* one Au adatom on strained Mo(110) (εxx = εyy = +1.5%): RPBE (remark: not checked against measurements) adatom migration barrier for hopping in the most favourable direction 0.166 eV
* single Ni atom adsorbed on clean ZrN(100): r²SCAN+rVV10 (remark: this method missed its lab check on barriers; the program warned about an electronic state) adatom migration barrier for hopping in the most favourable direction 0.802 eV
* single Pt atom adsorbed on monolayer 1T-HfS2: r²SCAN+rVV10 (remark: this method missed its lab check on barriers) adatom migration barrier for hopping in the most favourable direction 0.607 eV
* single Co adatom on Cu(1 ML, pseudomorphic)/Rh(111): RPBE (remark: not checked against measurements; the added element's arrangement is assumed) adatom migration barrier for hopping in the most favourable direction 0.070 eV, surface exchange barrier 0.558 eV
* V adatom on bare RuAl(110): rev-vdW-DF2 (remark: the same calculation in r2SCAN+rVV10 missed its lab check on barriers; a lower route may have been missed; functionals disagree on its spin) adatom migration barrier for hopping in the most favourable direction 1.272 eV, hopping diffusion barrier E_hop along the next-easiest direction after the easiest 1.322 eV
* a single P adatom on Os(0001): PBEsol (remark: the same calculation in r2SCAN+rVV10 missed its lab check on barriers) adatom migration barrier for hopping in the most favourable direction 0.519 eV
* isolated Ti adatom on Re(0001): r²SCAN+rVV10 (remark: this method missed its lab check on barriers) adatom migration barrier for hopping in the most favourable direction 0.176 eV
* a single Mn adatom on Cu(111) under 3% of biaxial compression: RPBE (remark: not checked against measurements) adatom migration barrier for hopping in the most favourable direction 0.020 eV
* isolated Mn adatom on Fe(100): r²SCAN+rVV10 (remark: this method missed its lab check on barriers; functionals disagree on its spin) adatom migration barrier for hopping in the most favourable direction 0.407 eV, surface exchange barrier 0.840 eV
* isolated W adatom on Ta(110) with 25% Cr in the top layer: RPBE (remark: not checked against measurements; the added element's arrangement is assumed) adatom migration barrier for hopping in the most favourable direction 1.680 eV, surface exchange barrier 0.935 eV
* one adsorbed W atom on a (111)-oriented Au substrate compressed by 3% along both in-plane directions: RPBE (remark: not checked against measurements; the adatom is metastable, as it's lower once it enters or rearranges the surface) adatom migration barrier for hopping in the most favourable direction 0.131 eV, surface exchange barrier 0.153 eV
* single Ag adatom on single-layer WS2 with its in-plane lattice constant expanded by 3% in both directions: HSE06//r²SCAN+rVV10 (remark: the same calculation in r2SCAN+rVV10 missed its lab check on barriers) adatom migration barrier for hopping in the most favourable direction 0.045 eV
* a single Ti adatom on graphene under 1.5% of biaxial tension: rev-vdW-DF2 (remark: the same calculation in r2SCAN+rVV10 missed its lab check on barriers; a closer site of lower spin may have been missed) adatom migration barrier for hopping in the most favourable direction 0.542 eV
* isolated Pd adatom on Nb(110): PBEsol (remark: the same calculation in r2SCAN+rVV10 missed its lab check on barriers) adatom migration barrier for hopping in the most favourable direction 0.459 eV
* B/c-TaN(100) (single adatom, clean distorted surface): RPBE (remark: the same calculation in r2SCAN+rVV10 missed its lab check on barriers; the adatom is metastable, as it's lower once it enters or rearranges the surface; it may sink or react before it hops; a soft, vacancy-free slab, unlike the real crystal) adatom migration barrier for hopping in the most favourable direction 2.007 eV, hopping diffusion barrier E_hop along the next-easiest direction after the easiest 2.197 eV
* isolated W adatom on Ag(100): r²SCAN+rVV10 (remark: this method missed its lab check on barriers) adatom migration barrier for hopping in the most favourable direction 0.618 eV, surface exchange barrier 0.496 eV